Computed values

an O dangling bond (backed by one Si) with F in place of the O near the interface of SiO2 on Si(001) (model 2), 3.8 Å into the amorphous SiO2 from interface 2; HISS (remark: one site in one model; its depth differs with its charge; not checked against measurements); passivation reaction energy (negative if exothermic) exchanging atoms with F2 molecules and O2 molecules (Fermi level at mid-gap of Si) -3.11 eV